Within RPBE//rev-vdW-DF2, the reaction Ru(tmm)(CO)3* → Ru(tmm)(CO)2* + CO* on Ru(10-15) precovered with 2.4 tmm per nm² (1.69 nm² cell, tmm: trimethylenemethane) is found to have an energy of the transition state relative to the gas-phase reactant of 0.98 eV.

Within optB88-vdW//rev-vdW-DF2, the reaction Ir(EtCp)(cod)* → Ir(cyclo[CCH2CH2CHCHCH2CH2CH])(EtCp)* + H* on Ir(111) precovered with 5.6 CO per nm² (1.61 nm² cell, cod: 1,5-cyclooctadiene) (remark: the same calculation in rev-vdW-DF2 missed its lab check on clean surfaces' barriers; the barrier may be too high, as the path starts above the reactants' lowest state; any barrier to entering the layer is left out) is found to have an energy of the transition state relative to the gas-phase reactant of -0.47 eV.

the reaction MoCp2Cl2* → MoCp2Cl* + Cl* on Mo(110) precovered with 9.1 NH per nm² (simulation cell of 1.75 nm² in the surface plane) was studied in r²SCAN+rVV10//rev-vdW-DF2 (remark: the same calculation in rev-vdW-DF2 missed its lab check on clean surfaces' barriers; the layer has a lower arrangement that the search missed; the layer rearranges into a higher form than its reference, and a lower one may exist; any barrier to entering the layer is left out), where its energy of the transition state relative to the gas-phase reactant equals -1.90 eV.

the reaction EtCpH* → (EtCp)* + H* on Ni/Si-terminated NiSi(111) precovered with 1.9 (EtCp) per nm² (1.54 nm² cell, EtCpH: 1-ethylcyclopentadiene) was studied in r²SCAN+rVV10//rev-vdW-DF2 (remark: the same calculation in rev-vdW-DF2 missed its lab check on clean surfaces' barriers; any barrier to entering the layer is left out), where its energy of the transition state relative to the gas-phase reactant equals -1.42 eV.

dissociation of adsorbed MoOCl$_{4}$ into MoOCl$_{3}$* and Cl* on Si-terminated MoSi$_{2}$(112) (tetragonal phase) bearing 6.5 CH$_{3}$ per nm² (simulation cell of 1.24 nm² in the surface plane) was studied in r²SCAN+rVV10//rev-vdW-DF2 (remark: the same calculation in rev-vdW-DF2 missed its lab check on clean surfaces' barriers; the layer has a lower arrangement that the search missed; the barrier may be too high, as the path starts above the reactants' lowest state; the surface itself rearranges; the layer rearranges into a higher form than its reference, and a lower one may exist; may include a further rebuilding of the surface; any barrier to entering the layer is left out), where its energy of the transition state relative to the gas-phase reactant equals -1.17 eV.

Within optB88-vdW//rev-vdW-DF2, the reaction HCOOH* → COOH* + H* on Rh(211) precovered with 5.6 Cl per nm² (1.07 nm² cell) (remark: the same calculation in rev-vdW-DF2 missed its lab check on clean surfaces' barriers; the barrier may be too high, as the path starts above the reactants' lowest state; any barrier to entering the layer is left out) is found to have an energy of the transition state relative to the gas-phase reactant of 0.04 eV.

Within rev-vdW-DF2, the reaction SiCl2* → SiCl* + Cl* on Si-terminated Mo3Si(110) precovered with 8.9 C per nm² (1.35 nm² cell) (remark: this method missed its lab check on clean surfaces' barriers; the saddle has no imaginary mode on a rigid slab; the surface itself rearranges; may include a further rebuilding of the surface; any barrier to entering the layer is left out) is found to have an energy of the transition state relative to the gas-phase reactant of -1.49 eV.

Within r²SCAN+rVV10//rev-vdW-DF2, the decomposition of adsorbed Si$_{3}$H$_{8}$ to adsorbed SiH$_{3}$SiHSiH$_{3}$ and adsorbed H on silicon-terminated C54 TiSi$_{2}$(111) with 8.8 preadsorbed bromine atoms per square nanometer (simulation cell of 1.36 nm² in the surface plane) (remark: the same calculation in rev-vdW-DF2 missed its lab check on clean surfaces' barriers; the layer has a lower arrangement that the search missed; the surface itself rearranges; counts from the reactant's rearranged layer; the top may be too high, as its layer is in a higher form than the reactant's; the search may have missed a lower arrangement of the layer; may include a further rebuilding of the surface; the layer is metastable) is found to have an energy of the transition state relative to the gas-phase reactant of 1.87 eV.

fluorine transfer to the surface (WF$_{6}$* → WF$_{5}$* + F*) on tetragonal WSi$_{2}$(112) with Si termination and an initial Si adatom density of 14.5 nm⁻² (simulation cell of 1.24 nm² in the surface plane) was studied in rev-vdW-DF2 (remark: this method missed its lab check on clean surfaces' barriers; the search may have missed a lower arrangement of the layer; the saddle is mainly another motion than the bond's breaking), where its energy of the transition state relative to the gas-phase reactant equals -0.29 eV.

SiCl$_{4}$(ads) → SiCl$_{3}$(ads) + Cl(ads) on Si-terminated NbSi$_{2}$(10$\bar{1}$2) at an Cl precoverage of 9.1 nm⁻² (simulation cell of 1.53 nm² in the surface plane) was studied in optB88-vdW//rev-vdW-DF2 (remark: the same calculation in rev-vdW-DF2 missed its lab check on clean surfaces' barriers; the layer has a lower arrangement that the search missed; the barrier may be too high, as the path starts above the reactants' lowest state; the surface itself rearranges; counts from the reactant's rearranged layer; the top may be too high, as its layer is in a higher form than the reactant's; the search may have missed a lower arrangement of the layer; may include a further rebuilding of the surface; the barrier may be too low, as DFT didn't follow the whole path), where its energy of the transition state relative to the gas-phase reactant equals 1.63 eV.

the reaction Co(iPr-dad)2* → Co(iPr-dad)* + iPr-dad* on Co/Si-terminated CoSi(100) precovered with 0.6 iPr-dad per nm² (1.56 nm² cell, iPr-dad: 1,4-diisopropyl-1,4-diazabutadiene) was studied in optB88-vdW//rev-vdW-DF2 (remark: the same calculation in rev-vdW-DF2 missed its lab check on clean surfaces' barriers; close to its periodic image, so may depend on the cell's size; a lower path may have been missed; any barrier to entering the layer is left out; only an estimate, as no saddle converged), where its energy of the transition state relative to the gas-phase reactant equals -0.37 eV.

Within RPBE//rev-vdW-DF2, the surface step Al(Me-amd)(C$_{2}$H$_{5}$)$_{2}$* → Al(C$_{2}$H$_{5}$)$_{2}$* + Me-amd* on the Al/Ru-terminated RuAl(110) surface (Me-amd: N,N'-dimethylacetamidinate) is found to have an energy of the transition state relative to the gas-phase reactant of 0.23 eV.